DFT results

Formula	Symmetry	Theory	Result
orthorhombic KMnPO4·H2O	Pmn2_1	r²SCAN+U	effective mass of electrons along the crystallographic a axis 0.47 m_e; electron m* (∥ c) 0.47 m_e; electron effective mass along b 0.51 m_e
In3VF6	Pnnm	HSE06	largest magnitude of the magnetisation integrated over one V-centred atomic sphere 1.53 Bohr magnetons
hexagonal Co3Ru	P6_3/mmc	r2SCAN	resistivity–mean free path product along the worst axis 9.02 ×10⁻¹⁶ Ω m²; degree of transport spin polarisation -4 %
BaAg2S2	I41/amd	r²SCAN+rVV10	electron DOS effective mass 1.0 m_e; effective DOS Nc (T = 300 K) 2.5e+19 per cm³; spacing of the two lowest CBs 0.00 eV; hole effective mass mp* 0.75 m_e; density-of-states mass md* for holes 1.5 m_e; effective density of states at the valence band edge at 300 K 4.7e+19 per cm³